Computed values

At the hybrid DFT (HSE06) level, Cu-site Ga (GaCu) in 2H-CuScO2 in P63/mmc (1 in 8) shows a lattice parameter along the a axis of 3.231 Å, a c lattice constant of 11.49 Å, an average distance from the dopant site to its 2 nearest neighbors of 2.030 Å and a lattice volume change on a per-atom basis of 0.875 %. At the DFT (r2SCAN) level, a (100)-oriented slab of ScCaSe2 (about 8 Å thick ({110} on the underlying cubic axes)) shows a work function of 2.70 eV.